Calculated properties

A Ge atom (bonded to 4 H) of intact adsorbed GeH4 on fluorinated monoclinic HfO2(001) surface with 7.6 bridging F atoms per nm² (coverage 0.95 per nm²) was studied in r²SCAN ΔSCF on r²SCAN+rVV10 geometries (remark: its lab check passed, but had no case like this; one of several forms of this termination; the surface is metastable, as it has a lower form; a 3p hole stands in for the 3d one), where its EB(Ge 3d5/2) (adsorbate-free surface E_vac = 0, calibrated to one experimental line) equals 36.60 eV. Within r²SCAN ΔSCF on r²SCAN+rVV10 geometries, a surface Ge atom (bonded to 4 Ge, and to Hf of the adsorbate; 1.8 Å below the adsorbate-free surface's top heavy atom) beside the adsorbed product of the step Hf(NMe2)3* → Hf(NMe2)2* + NMe2* (earlier: Hf(NMe2)4 dissociates at its bond to NMe2) on unpassivated germanium (100) in the p(2×2) tilted-dimer structure (coverage 0.78 per nm²) (remark: its lab check passed, but had no case like this; a 3p hole stands in for the 3d one; the product may have lower forms) is found to have an EB(Ge 3d5/2) (adsorbate-free surface E_vac = 0, calibrated to one experimental line) of 33.91 eV, a Ge 3d5/2 binding energy shift relative to the substrate peak of 0.11 eV, a Ge 3d5/2 XPS shift due to initial-state effects, measured from the substrate's own peak of 0.15 eV and a Ge 3d5/2 XPS shift due to final-state effects, measured from the substrate's own peak of -0.04 eV. A Ge atom (in GeH3; bonded to 3 H, and to N of the surface) of reacted GeH4 (split into GeH3 (on N and Si) and H (on Si)) on β-Si3N4 (0001) surface without adsorbates (coverage 0.67 per nm²) was studied in HSE06 ΔSCF on r²SCAN+rVV10 geometries (remark: its lab check passed, but had no case like this; the surface is metastable, as it has a lower form; a 3p hole stands in for the 3d one; other products may be lower), where its EB(Ge 3d5/2) (adsorbate-free surface E_vac = 0, calibrated to one experimental line) equals 37.41 eV. Within r²SCAN ΔSCF on r²SCAN+rVV10 geometries, a Ge atom (in GeH; bonded to H, and to 3 Pt of the surface) of reacted GeH4 (split into GeH (on Pt) and 3 × H (on Pt)) on clean Pt(111) (coverage 0.94 per nm²) (remark: its lab check passed, but had no case like this; a 3p hole stands in for the 3d one; other products may be lower) is found to have a binding energy of the Ge 3d5/2 photoemission line (zero at the Fermi level, calibrated using one measured line) of 29.41 eV. A surface Ge atom (bonded to 3 Si, and to Zn of the adsorbate; 0.1 Å below the adsorbate-free surface's top heavy atom) beside intact adsorbed ZnEt2 on p(2×2) asymmetric-dimer phase of clean Si0.5Ge0.5(100) (coverage 0.82 per nm²) was studied in r²SCAN ΔSCF on r²SCAN+rVV10 geometries (remark: its lab check passed, but had no case like this; one random arrangement of the alloy; a 3p hole stands in for the 3d one; at best metastable, as a reacted form is lower), where its EB(Ge 3d5/2) (adsorbate-free surface E_vac = 0, calibrated to one experimental line) equals 33.35 eV, its Ge 3d5/2 binding energy shift relative to the substrate peak equals -0.57 eV, its Ge 3d5/2 XPS shift due to initial-state effects, measured from the substrate's own peak equals -0.57 eV and its Ge 3d5/2 XPS shift due to final-state effects, measured from the substrate's own peak equals 0.00 eV.